[r2SCAN] Zr5TaRu8AlGa [P2/m, no. 10]: mean bond length at the Ga site for 14-fold coordination = 2.929 angstrom, mean bond length at the Al site for 14-fold coordination = 2.920 angstrom
[r2SCAN] Ti4Fe2Ir4Pd2Zn3Ga [Fmm2, no. 42]: mean bond length at the Ga site for 14-fold coordination = 2.786 angstrom